According to DFT (r2SCAN), rhombohedral Mg (space group No. 166) has a DOS at the Fermi level of 0.35 per eV per atom. At the DFT (r2SCAN) level, orthorhombic K1 O4 P1 Pb1 (space group No. 62) shows a P–O nearest-neighbor distance of 1.54 Å, a Pb–O nearest-neighbor distance of 2.45 Å and a K–O nearest-neighbor distance of 2.65 Å. According to DFT (r2SCAN), orthorhombic Co2 Sb2 Sc1 V1 (space group No. 31) has a B/G ratio of 1.77, a longitudinal wave velocity of 5.71 km s⁻¹, a S-wave velocity VS of 3.24 km s⁻¹, an average sound velocity of 3.60 km s⁻¹, a Debye temperature of 416 K and a minimum lattice contribution to the thermal conductivity of 1.0 W/(m K). At the r2SCAN+rVV10 level, monoclinic Cl8 H2 Na1 Tc1 (space group No. 12) shows a H–Cl nearest-neighbor distance of 1.30 Å, a Tc–Cl nearest-neighbor distance of 2.30 Å and a Na–Cl nearest-neighbor distance of 2.77 Å. According to DFT (r2SCAN), tetragonal Cu3 Ir1 Mg4 (space group No. 123) has a Mg–Cu nearest-neighbor distance of 2.68 Å and a Mg–Ir nearest-neighbor distance of 2.68 Å. According to DFT (r2SCAN), cubic Cr1 Ga1 Mn1 Rh1 (space group No. 216) has a R(450 nm) of 39 %, a R(550 nm) of 47 %, a R(633 nm) of 51 % and a R(650 nm) of 51 %. At the DFT (r2SCAN) level, orthorhombic Au1 Mg1 Zn1 (space group No. 63) shows a mean Bader basin volume V_Bader of Mg of 6.4 Å^3, a mean Bader basin volume V_Bader of Au of 30.5 Å^3 and a mean Bader basin volume V_Bader of Zn of 15.6 Å^3. At the DFT (r2SCAN) level, Y3Pd2Ag3 (space group P-62m) shows an yttrium 4d occupation number per atom of 2.0, an occupied Y 4d band center relative to the Fermi level of -2.43 eV, a palladium 4d occupation number per atom of 9.3, an occupied Pd 4d band center relative to the Fermi level of -3.56 eV, a silver 4d occupation number per atom of 9.8 and an occupied Ag 4d band center relative to the Fermi level of -5.10 eV. At the r2SCAN+rVV10 level, monoclinic Ba6 N1 Sb2 Se1 (space group No. 14) shows a nitrogen 2p occupation number per atom of 4.8, an occupied N 2p band center relative to the Fermi level of -1.93 eV, a selenium 4p occupation number per atom of 5.3 and an occupied Se 4p band center relative to the Fermi level of -3.52 eV. According to hybrid DFT (HSE06), triclinic (VO)3(AsO4)2·2H2O (space group No. 2) has a theoretical minimum direct energy gap of 2.79 eV. According to r2SCAN+rVV10, orthorhombic Ba2 O1 Se3 Zr1 (space group No. 71) has a mean Bader basin volume V_Bader of Ba of 26.8 Å^3, a mean Bader basin volume V_Bader of Zr of 12.2 Å^3, a mean Bader basin volume V_Bader of O of 16.4 Å^3 and a mean Bader basin volume V_Bader of Se of 34.7 Å^3. At the DFT (r2SCAN) level, PdAsSe (space group P21/c) shows a selenium 4p occupation number per atom of 4.3 and an occupied Se 4p band center relative to the Fermi level of -3.98 eV.